Computed values

1. orthorhombic perovskite ZrPbO3 in Pbam, Na substituting for Pb, 4h site, 8 O nearest neighbors, mean bond length 2.73 Å, growth limit giving the lowest formation energy, Δμ(Na) = -2.26 eV and Δμ(Pb) = -1.39 eV vs. the elemental phases: r2SCAN with HSE06 band edges (remark: not checked against measurements) charge-state -1 formation energy (E_F at the VB maximum) 1.60 eV, defect formation energy E^f for a mid-gap Fermi level -0.33 eV
2. cubic Sc2O3 in Ia-3, N interstitial, each chemical potential set to the energy per atom of the pure element: DFT-HSE06 (remark: a lower state may be missing; the guest may have taken a host atom's site; not checked against measurements) charge-state -3 formation energy (E_F at the VB maximum) 14.52 eV
3. 3R-MoS2 in R3m, Pd substituting for Mo, growth conditions chosen to minimise the dopant's formation energy, chemical potentials of -0.85 eV (Pd) and -2.79 eV (Mo) referenced to the elements: r2SCAN+rVV10 with HSE06 band edges (remark: a lower state may be missing; not checked against measurements) charge-state -1 formation energy (E_F at the VB maximum) 3.88 eV, charge-state -2 formation energy (E_F at the VB maximum) 5.17 eV, defect formation energy E^f for a mid-gap Fermi level 3.17 eV
4. Ga3AlP4 in P-43m, Ti on Ga's site, an ordered alloy, in the growth that favours it most, with chemical potentials relative to the elements of -1.6 eV for Ti and 0 eV for Ga: r2SCAN with HSE06 band edges (remark: not checked against measurements) charge-state +1 formation energy (E_F at the VB maximum) 1.11 eV, charge-state 0 formation energy (E_F at the VB maximum) 2.04 eV, charge-state -1 formation energy (E_F at the VB maximum) 3.79 eV, defect formation energy E^f for a mid-gap Fermi level 2.04 eV
5. hexagonal GeO2, Mn substituting for Ge, growth conditions chosen to minimise the dopant's formation energy, chemical potentials of -4.29 eV (Mn) and -3.08 eV (Ge) referenced to the elements: r2SCAN with HSE06 band edges (remark: a lower state may be missing; the defect may not keep this charge in a larger cell; an unsure finite-size correction; not checked against measurements) charge-state +3 formation energy (E_F at the VB maximum) -0.56 eV
6. YAG (Al5Y3O12) in Ia-3d, Rh substituting for Y, growth conditions chosen to minimise the dopant's formation energy, chemical potentials of -0.69 eV (Rh) and -8.43 eV (Y) referenced to the elements: r2SCAN with HSE06 band edges (remark: an unsure finite-size correction; not checked against measurements) charge-state -3 formation energy (E_F at the VB maximum) 16.22 eV
7. Al4Sb3As in P-43m, Li interstitial, ordered alloy, under the most favorable growth conditions for the defect, Δμ_Li = -0.85 eV relative to the elemental phase: r2SCAN+rVV10 with HSE06 band edges + a hydrogenic model with r2SCAN's band mass (remark: a lower state may be missing; not checked against measurements) charge-state 0 formation energy (E_F at the VB maximum) 0.85 eV
8. ζ-Nb2O5, Co interstitial, each chemical potential set to the energy per atom of the pure element: DFT-HSE06 (remark: a lower state may be missing; an unsure finite-size correction; a hybrid suits this metal reservoir poorly; not checked against measurements) charge-state +7 formation energy (E_F at the VB maximum) -10.13 eV
9. α-Al2O3 in R-3c, Br substituting for O, each chemical potential set to the energy per atom of the pure element: DFT-HSE06 (remark: a lower state may be missing; not checked against measurements) charge-state -1 formation energy (E_F at the VB maximum) 20.02 eV
10. Si2CN4 in Aea2, Ba substituting for Si, μ_Ba − μ_Ba(elemental) = -3.73 eV, μ_Si − μ_Si(elemental) = -2.98 eV: r2SCAN with HSE06 band edges (remark: the host itself is unstable; the chemical potentials are unsure; not converged with the cell's size; not checked against measurements) charge-state 0 formation energy (E_F at the VB maximum) 5.35 eV, charge-state -1 formation energy (E_F at the VB maximum) 6.71 eV, charge-state -2 formation energy (E_F at the VB maximum) 8.88 eV, defect formation energy E^f for a mid-gap Fermi level 3.11 eV
11. cubic Y2O3, Ni interstitial, growth conditions chosen to minimise the dopant's formation energy, Ni chemical potential 0 eV referenced to the element: r2SCAN with HSE06 band edges (remark: a lower state may be missing; the defect may not keep this charge in a larger cell; not checked against measurements) charge-state -3 formation energy (E_F at the VB maximum) 19.75 eV, charge-state -4 formation energy (E_F at the VB maximum) 25.79 eV
12. Al8SbAs7 in F-43m, Cd on Al's site, an ordered alloy, on the 16e site with 3 As + 1 Sb neighbours at a mean 2.49 Å, in the growth that favours it most, with chemical potentials relative to the elements of 0 eV for Cd and -0.33 eV for Al: r2SCAN with HSE06 band edges (remark: not checked against measurements) charge-state 0 formation energy (E_F at the VB maximum) 1.31 eV, charge-state -1 formation energy (E_F at the VB maximum) 1.90 eV, defect formation energy E^f for a mid-gap Fermi level 1.07 eV